formula, functional, remark, CB offset [eV]
"layer of Ga3InPAs3 on −0.5%-strained GaAs, starting with the cation plane", HSE06 with PBE spin-orbit shift and PBE potential alignment, positive if it keeps its carrier in the second material, -0.127